First-principles data

According to HSE06, NaZn2AlTe4 (I-4) has a calculated band-gap energy of 2.01 eV.